First-principles data

At the DFT-HSE06 level, P substituting for Te in Zr5Te4 (I4/m) (1 in 12) shows a mean density of states in a window of roughly ±0.4 eV centred on E_F of 0.552 states/eV per atom. According to DFT-PBEsol, tetragonal Ti4Eu3BaO10 (I4/mmm) has a mean density of states in a window of roughly ±0.4 eV centred on E_F of 1.231 states/eV per atom, a spin polarization near the Fermi level of 73.17 %, a largest on-site spin moment of 6.700 μB and a formation energy referenced to the P4/mmm phases of Ba2Ti2O5 and Eu2Ti2O5 of 33.10 meV/atom. According to SG4, the neutral oxygen vacancy in cubic InSr3O (Pm-3m) (calculated in a cell of 40 atoms) has a mean density of states in a window of roughly ±0.4 eV centred on E_F of 0.685 states/eV per atom. According to r2SCAN+D3(BJ)-ATM, Pt substituting for Rh (site 3 of 3) in LaRh3 (C2/m) (1 in 27) has a mean density of states in a window of roughly ±0.4 eV centred on E_F of 0.899 states/eV per atom. According to DFT-HSE06, the neutral europium vacancy in tetragonal RhEuSi3 (I4mm) (calculated in a cell of 25 atoms) has a mean density of states in a window of roughly ±0.4 eV centred on E_F of 0.384 states/eV per atom, a spin polarization near the Fermi level of 8.25 %, a net spin magnetisation per cell of 27.49 μB and a largest on-site spin moment of 6.840 μB. At the DFT-HSE06 level, Mo substituting for Ru in Ru2Al3 (I4/mmm) (1 in 10) shows a mean density of states in a window of roughly ±0.4 eV centred on E_F of 0.205 states/eV per atom. According to GAM, AgNiPd3Sn (R3m) has a mean density of states in a window of roughly ±0.4 eV centred on E_F of 0.917 states/eV per atom. According to optB88-vdW, substitutional tantalum on the titanium site in tetragonal AlZn2Rh4Ti (P4/mmm) (1/4 substitution) has a mean density of states in a window of roughly ±0.4 eV centred on E_F of 0.234 states/eV per atom. At the DFT-PBEsol level, a neutral S interstitial in Nb5S2 (P-1) (28-atom cell) shows a mean density of states in a window of roughly ±0.4 eV centred on E_F of 0.689 states/eV per atom. According to rSCAN, the neutral lanthanum vacancy in tetragonal CoRuLaB2 (I-4m2) (calculated in a cell of 25 atoms) has a mean density of states in a window of roughly ±0.4 eV centred on E_F of 0.474 states/eV per atom. According to BLYP, cubic PdTi6Sb (Pm-3) has a mean density of states in a window of roughly ±0.4 eV centred on E_F of 1.204 states/eV per atom. At the WC level, a neutral gallium-on-copper antisite in monoclinic GaCu2La2 (C2/m) (calculated in a cell of 35 atoms) shows a mean density of states in a window of roughly ±0.4 eV centred on E_F of 0.887 states/eV per atom.